When the CsCl-type RuAl(110) / C11b WSi2(110) junction (bottom-to-top order, 11:8 surface-cell match, maximum strain 2.1%, 13° twist between close-packed rows of successive crystals) is calculated with DFT-r2SCAN (remark: an idealized interface), the interlayer spacing (between the lower RuAl and the upper WSi2) is 2.30 Å, the shortest Al–Si distance across the lower RuAl/upper WSi2 interface is 2.60 angstrom, the shortest Al–W distance across the lower RuAl/upper WSi2 interface is 2.68 angstrom, the shortest Ru–Si distance across the lower RuAl/upper WSi2 interface is 2.31 angstrom and the shortest Ru–W distance across the lower RuAl/upper WSi2 interface is 2.54 angstrom.

We ran DFT-r2SCAN on the bcc W(110) / 4 atomic planes of hcp Ti(0001) / hcp Ru(0001) junction (stack listed bottom to top, 10:9:12 surface unit cells, maximum strain 3.8%, twist between close-packed rows of successive crystals 0° then 29°) (remark: an idealized interface) and found that its layer spacing where the titanium meets the upper ruthenium is 2.14 angstrom and its minimum Ti–Ru distance between the Ti and the top Ru is 2.36 angstrom.